According to PET-MAD-S 1.6 (machine-learned potential), InGa4NAs4 (R3m) has a lowest optical phonon frequency at Γ (imaginary shown as negative) of 40.99 1/cm. At the rVV10 level, ordered YOBr₀.₅I₀.₅ (No. 99) shows a lowest optical phonon frequency at Γ (imaginary shown as negative) of 60.89 1/cm.